According to rVV10, Pb₄Cd₂O₄BrCl₃ (P1) has a theoretical min. direct gap of 2.349 eV. At the PBEsol level, Cs₅AgO₂Te (P4/mmm) shows a theoretical min. direct gap of 1.222 eV. At the r2SCAN level, Ti₃CoPd₂Ge₃ (Amm2) (under biaxial strain of +1% in the (001) plane, other dimensions fixed) shows an average DOS within approximately ±0.2 eV of the Fermi level of 0.758 states/eV per atom, an E_strain of 3.213 meV/atom and an average in-plane stress (tensile positive) of 3.591 GPa. According to MACE-MPA-0 (machine-learned potential), BaSr₅O₆ (C2/m) has a lowest Γ-point phonon frequency excluding acoustic modes (imaginary reported as negative) of 86.60 cm⁻¹. According to PET-OMat-S (machine-learned potential), Ta3Co (Cmcm) (remark: without LO-TO splitting) has a highest phonon wavenumber at q = 0 (without LO–TO splitting) of 195 cm⁻¹. According to PBEsol, Be₈HfNb₃ (Fmmm) has a mean atomic volume of 11.7 Å³/atom. According to HSE03, Co₂CrGaO₆ (R3) ((0001) in-plane biaxial strain of -1.6%) has a theoretical band gap of 2.48 eV. According to PET-MAD-S 1.6 (machine-learned potential), Ag₉Pt (Pmmm) has a bulk elastic modulus of 93 GPa.